When interstitial O in loosely packed, low-density amorphous InGaZnO4 (5.24 g/cm³) (at a site where it rests at charge 0 as a peroxide ion, with O bonded to Ga at 1.94 Å, Ga at 1.97 Å, and O bonded to Zn at 1.97 Å, In at 2.34 Å, Fermi level at the conduction band minimum, against ½O2) is calculated with r2SCAN (remark: a learned potential made the glass; not checked against measurements, and a related check on crystals missed; a single hole may be bound too weakly; one site in one model; includes a lasting rearrangement of the glass), the defect formation energy, q = -1 is -0.09 eV. We ran rev-vdW-DF2 on MoI adsorbed on Mo(110) precovered with 8.0 O per nm² (1.12 nm² cell) (remark: this method missed its lab check on clean surfaces; the layer rearranges into a higher form than its reference, and a lower one may exist) and found that its formation energy referenced to solid Mo and gas-phase HI and H2 is -0.50 eV. When CH3CH2CH adsorbed on Ir(111) is calculated with optB88-vdW//rev-vdW-DF2 (remark: the same calculation in rev-vdW-DF2 missed its lab check), the ΔE_f [CH4(g)/H2(g) reference] is 1.63 eV. When SiHCl2 on Co/Si-terminated CoSi(100) with 20.5 preadsorbed Co atoms/nm² (periodic surface cell of 1.17 square nanometres) is calculated with RPBE//rev-vdW-DF2 (remark: the same calculation in rev-vdW-DF2 missed its lab check on clean surfaces; an adsorbed state may be short-lived), the formation energy relative to HCl(g), SiH4(g) and H2(g) is -2.54 eV and the change in adsorption energy relative to the clean surface (positive = weaker binding) is -0.53 eV. When Hf(NH3)CpCl adsorbed on Hf/N-terminated HfN(100) is calculated with optB88-vdW//rev-vdW-DF2 (remark: the same calculation in rev-vdW-DF2 missed its lab check; the program warned about an electronic state), the formation energy E_f with respect to solid hafnium and gaseous CH4, HCl, NH3 and H2 is 1.27 eV. When adsorbed CFO on Ru(0001) is calculated with optB88-vdW//rev-vdW-DF2 (remark: the same calculation in rev-vdW-DF2 missed its lab check; some starts fell apart, so it may be short-lived), the ΔE_form (ref. H2O(g), CH4(g), HF(g), H2(g)) is 1.30 eV. We ran r2SCAN+rVV10//rev-vdW-DF2 on adsorbed SiH3SiH on the Si termination of C49-TiSi2(021) (indexed with a < c < b) (remark: the same calculation in rev-vdW-DF2 missed its lab check) and found that its ΔE_f [SiH4(g)/H2(g) reference] is -0.99 eV. When Al(C2H5)Cp adsorbed on Al/Sc-terminated Al3Sc(111) is calculated with r2SCAN+rVV10//rev-vdW-DF2 (remark: the same calculation in rev-vdW-DF2 missed its lab check; some starts fell apart, so it may be short-lived), the formation energy referenced to solid Al and gas-phase CH4 and H2 is 6.92 eV. We ran r2SCAN+rVV10//rev-vdW-DF2 on MoHCp2 adsorbed on Si-terminated tetragonal MoSi2(112) (remark: the same calculation in rev-vdW-DF2 missed its lab check) and found that its formation energy referenced to solid Mo and gas-phase CH4 and H2 is 11.29 eV. We ran DD-PBE0 on N on O's site in amorphous In-Ga-Zn oxide (In:Ga:Zn = 1:4:1) (at an O site originally bonded to Ga at 1.80 Å, Ga at 1.81 Å, Ga at 2.03 Å, Fermi level at the conduction band minimum, against ½N2 and ½O2) (remark: a learned potential made the glass; not checked against measurements, and a related check on crystals missed; one site in one model) and found that its defect formation energy, q = -1 is 3.69 eV. We ran r2SCAN+rVV10//rev-vdW-DF2 on Ni/Si-terminated NiSi(111) with adsorbed Ni(PF3) (remark: the same calculation in rev-vdW-DF2 missed its lab check) and found that its formation energy relative to Ni(s), HF(g), PH3(g) and H2(g) is -3.93 eV. When N on O's site in amorphous In-Ga-Zn oxide (In:Ga:Zn = 2:1:3) (at an O site originally bonded to Ga at 1.86 Å, Zn at 1.95 Å, Ga at 1.95 Å, Fermi level at the conduction band minimum, against ½N2 and ½O2) is calculated with HISS (remark: a learned potential made the glass; not checked against measurements, and a related check on crystals missed; a single hole may be bound too weakly; one site in one model), the defect formation energy, q = 0 is 4.68 eV. We ran r2SCAN+rVV10//rev-vdW-DF2 on Co(CH3C(O)CHC(CH2)O)(acac)2 adsorbed on Si-terminated CoSi2(111) (acac: acetylacetonate) (remark: the same calculation in rev-vdW-DF2 missed its lab check; some starts fell apart, so it may be short-lived) and found that its formation energy relative to Co(s), CH4(g), H2O(g) and H2(g) is 15.87 eV. We ran r2SCAN+rVV10//rev-vdW-DF2 on incoming N atom adsorbed on Rh(111) with 6.0 NH per nm² already on the surface (periodic surface cell of 1.01 square nanometres) (remark: the same calculation in rev-vdW-DF2 missed its lab check on clean surfaces; the layer rearranges into a higher form than its reference, and a lower one may exist; the slab's lower magnetic state isn't used) and found that its ΔE_f [NH3(g)/H2(g) reference] is 0.96 eV and its change in adsorption energy relative to the clean surface (positive = weaker binding) is 0.62 eV. We ran RPBE//rev-vdW-DF2 on SiClF2/RuSi(110) (CsCl-type, Ru/Si-terminated) (remark: the same calculation in rev-vdW-DF2 missed its lab check) and found that its ΔE_form (ref. HF(g), SiH4(g), HCl(g), H2(g)) is -3.58 eV. We ran rev-vdW-DF2 on SiH2F adsorbed at the Ni-terminated (100) face of δ-Ni2Si, with axes b < a < c (remark: this method missed its lab check) and found that its formation energy relative to HF(g), SiH4(g) and H2(g) is -3.00 eV. When an adsorbed Cu atom on fcc-Cu(210) (supercell enlarged to 180 sites, unreconstructed) is calculated with r2SCAN (remark: not checked against measurements; this ideal face wouldn't be stable in equilibrium), the formation energy E_f, bulk reference is 0.00 eV.